Computed values

NiSi(010) (Pnma, b < a and b < c) with 14.2 Cl atoms per nm² adsorbed on the clean surface, surface unit cell of 1.13 nm² by r²SCAN+rVV10 (remark: a rebuilt layer, which a real surface needn't reach; the starting surface has a lower form) → vacuum level relative to the Fermi level 4.67 eV, work-function difference, modified minus unmodified surface -0.11 eV
pseudomorphic V on Ir(111), 2 monolayers by r²SCAN+rVV10 → vacuum level relative to the Fermi level 4.36 eV, closest film–substrate contact to Ir, first film layer 2.60 Å, Bader charge q per atom, first atomic layer 0.59 e, magnitude of the topmost atomic layer's Hirshfeld magnetic moment per atom (spin only) 1.29 μ_B, surface d-band center vs. EF, top layer 0.66 eV
W lattice-matched in-plane to an Ag(110) substrate, 2-layer film by r²SCAN+rVV10 → vacuum level relative to the Fermi level 4.04 eV, closest film–substrate contact to Ag, first film layer 2.93 Å, Bader charge q per atom, first atomic layer 0.21 e, magnitude of the topmost atomic layer's Hirshfeld magnetic moment per atom (spin only) 0.00 μ_B, surface d-band center vs. EF, top layer 0.37 eV
tungsten (110) surface, bare before adsorption, with 4.7 × 10¹⁴ F atoms/cm² adsorbed, surface unit cell of 0.85 nm² by r²SCAN+rVV10 (remark: this method missed its lab check on level shifts) → vacuum level relative to the Fermi level 5.02 eV, work-function difference, modified minus unmodified surface 0.09 eV
Si adlayer on the Mo(111) surface, 1.2 nm² surface supercell by rev-vdW-DF2 (remark: lies above a mixture of thinner and denser layers in rev-vdW-DF2) → surface work function at 2.5 adsorbates/nm² 4.64 eV, Δq_Bader per adsorbate (mean, negative for electron gain) at 2.5 nm⁻² -0.45 e
Ir-adsorbed IrSi(011) (Si termination, axis order b < a < c), 1.57 nm² surface supercell by rev-vdW-DF2 → surface work function at 0.6 adsorbates/nm² 4.91 eV, Δq_Bader per adsorbate (mean, negative for electron gain) at 0.6 nm⁻² -0.90 e, surface work function at 17.8 adsorbates/nm² 5.57 eV, Δq_Bader per adsorbate (mean, negative for electron gain) at 17.8 nm⁻² -0.23 e, surface work function at 19.1 adsorbates/nm² 5.57 eV, Δq_Bader per adsorbate (mean, negative for electron gain) at 19.1 nm⁻² -0.24 e
CH3 adsorbed on Al/Ir-terminated IrAl(110), 1.02 nm² surface supercell by rev-vdW-DF2 → surface work function at 1.0 adsorbates/nm² 5.11 eV, Δq_Bader per adsorbate (mean, negative for electron gain) at 1.0 nm⁻² -0.19 e, surface work function at 3.9 adsorbates/nm² 4.92 eV, Δq_Bader per adsorbate (mean, negative for electron gain) at 3.9 nm⁻² -0.19 e, surface work function at 5.9 adsorbates/nm² 4.75 eV, Δq_Bader per adsorbate (mean, negative for electron gain) at 5.9 nm⁻² -0.21 e
single Au atom on free-standing graphene with a six-atom vacancy (one ring removed) whose 6 edge atoms are each terminated by one H, as-landed position, N_sheet = 72 with PBC by r²SCAN+rVV10 → Φ (atom side) 4.54 eV
single Hf atom on suspended graphene with a one-ring pore (six C atoms removed) and O substituted at its 6 rim sites, as-landed position, N_sheet = 66 with PBC by r²SCAN+rVV10 → Φ (atom side) 3.28 eV
an adlayer of CH3O on Si-terminated CoSi2(111), 1.12 nm² cell by rev-vdW-DF2 (remark: the surface itself rearranges; the thin slab's top layer has slid) → surface work function at 9.9 adsorbates/nm² 3.39 eV, Δq_Bader per adsorbate (mean, negative for electron gain) at 9.9 nm⁻² -0.80 e
an adlayer of CN on N/Ti-terminated TiN(100), 1.07 nm² cell by rev-vdW-DF2 → surface work function at 0.9 adsorbates/nm² 4.05 eV, Δq_Bader per adsorbate (mean, negative for electron gain) at 0.9 nm⁻² -0.79 e, surface work function at 1.9 adsorbates/nm² 4.80 eV, Δq_Bader per adsorbate (mean, negative for electron gain) at 1.9 nm⁻² -0.76 e, surface work function at 2.8 adsorbates/nm² 5.44 eV, Δq_Bader per adsorbate (mean, negative for electron gain) at 2.8 nm⁻² -0.74 e
copper (110) surface, bare before adsorption, with 8.4 × 10¹⁴ F atoms/cm² adsorbed, surface unit cell of 0.72 nm² by rev-vdW-DF2//r²SCAN+rVV10 (remark: r2SCAN+rVV10 missed its lab check on level shifts) → vacuum level relative to the Fermi level 7.15 eV, work-function difference, modified minus unmodified surface 2.42 eV